{"formula": "B2NP", "sg": "I-42d, no. 122", "case": "uniaxially strained by -1% along [100]", "xc": "PET-OMAD-S (machine-learned potential)", "total energy per atom referenced to zero strain [meV per atom]": 1.195, "longitudinal stress in uniaxial tension (+) or compression (−) [GPa]": -4.354}
{"formula": "Cd3ZnTe4", "sg": "Amm2, no. 38", "case": "uniaxially strained by -1.5% along [100]", "xc": "DFT-r2SCAN", "total energy per atom referenced to zero strain [meV per atom]": 1.062, "longitudinal stress in uniaxial tension (+) or compression (−) [GPa]": -0.680}
{"formula": "HfW2O8", "sg": "P-3m1", "case": "+1.6% biaxial strain in the (0001) plane, other dimensions held", "xc": "r2SCAN+D3(BJ)", "total energy per atom referenced to zero strain [meV per atom]": 4.882, "average in-plane stress (σxx + σyy)/2 (tensile > 0) [GPa]": 2.987}
{"formula": "InBiO4", "sg": "P2/c, no. 13", "case": "(001) biaxial strain, ε = +3%", "xc": "PET-OMAD-S (machine-learned potential)", "total energy per atom referenced to zero strain [meV per atom]": 14.91, "average in-plane stress (σxx + σyy)/2 (tensile > 0) [GPa]": 5.704}
{"formula": "InGa2N3", "sg": "P3m1, no. 156", "case": "(0001) biaxial strain, ε = -1.2%", "xc": "DFT-r2SCAN", "total energy per atom referenced to zero strain [meV per atom]": 4.464, "average in-plane stress (σxx + σyy)/2 (tensile > 0) [GPa]": -4.533}
{"formula": "AlBNP", "sg": "Pmc21, no. 26", "case": "biaxially strained by +3% in the (001) plane, cell otherwise fixed", "xc": "DFT-PBEsol", "total energy per atom referenced to zero strain [meV per atom]": 23.37, "average in-plane stress (σxx + σyy)/2 (tensile > 0) [GPa]": 10.06}
{"formula": "ScAlPAs", "sg": "R3m, no. 160", "case": "biaxially strained by +1% in the (11-20) plane, cell otherwise fixed", "xc": "DFT (LDA)", "total energy per atom referenced to zero strain [meV per atom]": 2.399, "average in-plane stress (σxx + σyy)/2 (tensile > 0) [GPa]": 1.606}
{"formula": "BaTiNb2O8", "sg": "P-3m1", "case": "+3% uniaxial strain along [11-20], other dimensions held", "xc": "DFT-r2SCAN", "total energy per atom referenced to zero strain [meV per atom]": 6.525, "longitudinal stress in uniaxial tension (+) or compression (−) [GPa]": 4.098}